First-principles data

We ran r2SCAN+rVV10 on C6H7BrN2O3Pb in P21/c and found that its 2p-projected electron count per O site in the occupied bands is 4.8, its occupied O 2p band center relative to the valence band maximum is -3.86 eV, its 2p-projected electron count per N site in the occupied bands is 3.3, its occupied N 2p band center relative to the valence band maximum is -4.64 eV, its 1s-projected electron count per H site in the occupied bands is 0.6 and its occupied H 1s band center relative to the valence band maximum is -5.99 eV.
When YbPuGe2O7 in C2, #5 is calculated with r2SCAN+U, the ρλ along the worst axis is 744 ×10⁻¹⁶ Ω m² and the spin polarization P of the electric current is 100 %.
When C8H6Cl2CuN2 in C2/m, #12 is calculated with HSE06, the computed Eg^dir is 2.89 eV.
When TlAsOF4 in P21/c, #14 is calculated with r²SCAN, the Bader volume averaged over Tl sites is 29.5 Å³, the Bader volume averaged over As sites is 5.4 Å³, the Bader volume averaged over O sites is 14.2 Å³ and the Bader volume averaged over F sites is 14.9 Å³.